formula	system	method	remark	average ICOHP of the H-O bonds for added H coordinated to 1 O [eV]	average H–O ICOBI of added H atoms coordinated to 1 O
fluorinated bixbyite In2O3(111), with 3.4 bridging F per nm², after adsorbing 0.6 HF per nm²	1.78 nm² cell	r²SCAN+rVV10	from a provisional projection	-9.34	0.82
initially bare anatase TiO2(101), after adsorbing 0.9 HCl per nm²	1.16 nm² cell	r²SCAN+rVV10	from a provisional projection	-9.19	0.75
initially clean m-ZrO<sub>2</sub>(-111) with an adsorbed HCl density of 3.0 × 10¹⁴ cm⁻²	1.33 nm² cell	r²SCAN+rVV10	from a provisional projection	-9.18	0.76
HBr-covered MgO(100) (11.4 HBr/nm², initially bare)	1.41 nm² cell	r²SCAN+rVV10	a rebuilt layer, which a real surface needn't reach; from a provisional projection	-9.18	0.75
α-cristobalite SiO2(101) with 4.9 F per nm², after adsorbing 4.9 HF per nm²	1.63 nm² cell	r²SCAN+rVV10	a rebuilt layer, which a real surface needn't reach; from a provisional projection	-9.13	0.75
surface obtained by adsorbing 0.8 HF per nm² on bare a-HfO<sub>2</sub>	1.20 nm² cell	r²SCAN+rVV10	from a provisional projection; one patch of a glass that a learned potential made	-9.29	0.79
surface obtained by adsorbing 6.0 HBr per nm² on bare a-InGaZnO<sub>4</sub>	1.16 nm² cell	r²SCAN+rVV10	a rebuilt layer, which a real surface needn't reach; from a provisional projection; one patch of a glass that a learned potential made	-9.06	0.74
hydroxylated bixbyite Y2O3(111), with 3.1 bridging OH per nm², after adsorbing 0.5 HF per nm²	1.94 nm² cell	r²SCAN+rVV10	from a provisional projection	-9.36	0.82
initially bare α-Al2O3(0001), after adsorbing 7.3 HBr per nm²	1.37 nm² cell	r²SCAN+rVV10	a rebuilt layer, which a real surface needn't reach; from a provisional projection	-9.07	0.76
wurtzite ZnO(0001) hydroxylated with 5.6 bridging OH per nm², after adsorption of 5.5 HF per nm²	1.08 nm² cell	r²SCAN+rVV10	a rebuilt layer, which a real surface needn't reach; from a provisional projection; the polar slab has an unscreened field	-9.04	0.71